Computed values

| Compound | Space group | Case | Method | net magnetic moment μ [Bohr magnetons per atom] |
|---|---|---|---|---|
| Fe₄Cd₃Ge | P4/mmm | same cell size and shape as Fe₄Al₃Ge | AM05 | 0.62 |